Formula	Symmetry	System	Functional	Remark	Result
Ti3SeS2	P-6m2, hexagonal	substitutional Hf on the Ti site (next to 3 S and 3 Se), 1 in 12	GFN1-xTB (tight binding)	-	electronic density of states near the Fermi level (within about 0.4 eV) 2.611 states/eV per atom
ordered Sn0.5Ge0.5	P3m1, trigonal	-	GGA-PBEsol	doubtful	electronic density of states near the Fermi level (within about 0.4 eV) 0.080 states/eV per atom
PdZnAl4	I422	Cd substituting for Zn, 1 in 4	LDA	-	electronic density of states near the Fermi level (within about 0.4 eV) 0.350 states/eV per atom
ZnCu4	I4/m, tetragonal	-	GGA-PBEsol	-	electronic density of states near the Fermi level (within about 0.4 eV) 0.280 states/eV per atom
MoW2Ge2Si4	Imm2, orthorhombic	substitutional Bi on the Si site (next to 4 Ge, 1 Mo, 1 Si and 4 W), 1 in 12	GGA-PBE	-	electronic density of states near the Fermi level (within about 0.4 eV) 0.218 states/eV per atom
TiTa2C3	P-3m1, trigonal	-	GGA-PBEsol	-	electronic density of states near the Fermi level (within about 0.4 eV) 0.315 states/eV per atom
Hf2Te3S3	-	sheet	GGA-PBE	-	electronic density of states near the Fermi level (within about 0.4 eV) 0.200 states/eV per atom
Co3Cu2	P-3m1	Ru substituting for Co (site 2 of 3), 16.7% Ru	GGA-PBEsol	-	electronic density of states near the Fermi level (within about 0.4 eV) 0.849 states/eV per atom; spin polarisation of the electronic states near the Fermi level -26.43 %; total magnetization of the cell 7.016 μ_B; maximum site-projected spin moment 1.603 μ_B
BaSrGa3Al	P3m1	-	revPBE	-	electronic density of states near the Fermi level (within about 0.4 eV) 0.557 states/eV per atom
CdInSrSb2	P3m1, trigonal	substitutional Sn on the Sb site (next to 1 Cd and 3 In), 25% Sn	PBEsol+D3(BJ)	-	electronic density of states near the Fermi level (within about 0.4 eV) 0.248 states/eV per atom
TaMoS4	P-6m2	Cl substituting for S (next to 3 Ta), under -1% of biaxial strain in the (0001) plane, 6.25% Cl	GGA-PBEsol	-	electronic density of states near the Fermi level (within about 0.4 eV) 0.241 states/eV per atom
Ni2KSe2	I4/mmm, tetragonal	substitutional Rb on the K site, 1 in 5	LAK	doubtful: the cells may differ in a second way, such as a distortion that only some of them made, so their differences needn't come from the stated change	electronic density of states near the Fermi level (within about 0.4 eV) 1.080 states/eV per atom
CrNbO4	I-4m2	N substituting for O (next to 1 Cr and 2 Nb), 25% N	GGA-PBEsol	-	electronic density of states near the Fermi level (within about 0.4 eV) 0.434 states/eV per atom; spin polarisation of the electronic states near the Fermi level 98.30 %; total magnetization of the cell 2 μ_B; maximum site-projected spin moment 1.959 μ_B
LaCo2Ni2Zn	Ama2	-	GGA-PBEsol	-	electronic density of states near the Fermi level (within about 0.4 eV) 1.036 states/eV per atom; spin polarisation of the electronic states near the Fermi level -52.74 %; maximum site-projected spin moment 1.226 μ_B; excess enthalpy over a mechanical mixture of P-6m2 LaNi4Zn and P-6m2 LaCo4Zn 27.88 meV/atom
CsFeSe2	Immm	neutral Se vacancy (2-fold site), 32-atom cell	LDA	-	electronic density of states near the Fermi level (within about 0.4 eV) 0.715 states/eV per atom; total magnetization of the cell 24.5 μ_B; maximum site-projected spin moment 3.045 μ_B
Ni5Pt3Si8	Pm, monoclinic	-	GGA-PBE	-	electronic density of states near the Fermi level (within about 0.4 eV) 0.309 states/eV per atom